First-principles data

transition-state theory on optB88-vdW//r²SCAN+rVV10 predicts that dichlorodimethylsilane adsorbed on amorphous Si3N4 surface with 4.3 NH2 nm⁻² and 4.3 NH nm⁻² (A = 1.16 nm², P = 10 Pa) (remark: not checked against measurements; one patch of a glass that a learned potential made; the slab has a lower form) has a log10 θ_eq of the intact molecule at 250 °C, neglecting reactions of -7.6.
transition-state theory on HSE06-D3(BJ)//r²SCAN+rVV10 gives tricarbonyl(1,3-cyclohexadiene)ruthenium adsorbed on a full inhibitor layer of butylphosphonic acid (bound by BuPO3H2 + OH* → PC4H10O3* + H2O; 3.4 per nm²), less one molecule per cell, on a-SiO2 slab with 4.1 surface OH per nm² (1.45 nm² supercell) (remark: not checked against measurements; one patch of a glass that a learned potential made; the slab has a lower form; with estimated vibrations) an activation energy of non-dissociative desorption at 250 °C (Arrhenius) of 0.75 eV, a log10 of the molecular desorption rate constant in s⁻¹ at 150 °C of 9.1, a log10 of the molecular desorption rate constant in s⁻¹ at 250 °C of 10.9 and a log10 of the molecular desorption rate constant in s⁻¹ at 350 °C of 12.0.
optB88-vdW//rev-vdW-DF2 gives HI adsorbed on Al-terminated Al3Ti(110) (remark: the same calculation in rev-vdW-DF2 missed its lab check on binding energies; some starts fell apart, so it may be short-lived) a ΔG_ads (harmonic approximation, 200 °C, 10 Pa) of 0.69 eV, a ΔG_ads (harmonic approximation, 300 °C, 10 Pa) of 0.90 eV and a ΔG_ads (harmonic approximation, 400 °C, 10 Pa) of 1.10 eV.
r²SCAN+rVV10 predicts that the etch step HBr(g) → Br (on 1 Ge) + H (on 1 O) (HBr splitting its H-Br bond, starting over Ge and O) on bare (110)-oriented rutile GeO2 surface (1.07 nm² surface cell) (remark: sensitive to the slab's thickness) has a zero-point energy difference, product minus isolated reactants of 0.16 eV.
r²SCAN+rVV10//rev-vdW-DF2 gives the reaction CH3CNCH3* → CH3CNCH2* + H* on Al/Ir-terminated IrAl(110) (remark: not checked against measurements) an energy of reaction with all species adsorbed separately of 0.47 eV.
r²SCAN+rVV10 predicts that a surface Co atom (bonded to 9 Co, and to Si and Cl of the adsorbate; 0.2 Å above the adsorbate-free surface's top heavy atom) beside reacted SiCl4 (split into Cl2Si (on Co) and 2 × Cl (on Co)) on bare Co(0001) (coverage 1.19 per nm²) (remark: other products may be lower) has a min. Co-Co bond distance of 2.40 Å, a longest Co-Co bond distance of 2.54 Å, a substrate–adsorbate bond distance d(Co–Si) of 2.35 Å and a substrate–adsorbate bond distance d(Co–Cl) of 2.37 Å.
ωB97M-V//ωB97X-D3(BJ) predicts that dissociative electron capture by gaseous C2F3Br to give C2F3⁻ and atomic bromine (parent molecule: bromotrifluoroethylene) (remark: not checked against measurements) has a thermochemical threshold at 0 K of 1.06 eV.
r²SCAN on r²SCAN+rVV10 geometries predicts that an unsupported (100) nanosheet comprising 6 cationic layers of m-Hf0.5Zr0.5O2 (P21/c) (Hf/Zr alternating plane by plane, after adsorption of 2 H2O per side per 27 Å² cell) (remark: not checked against measurements) has a formation energy relative to monoclinic P21/c bulk and gas-phase H2O at 0 K of -37.6 meV per cation.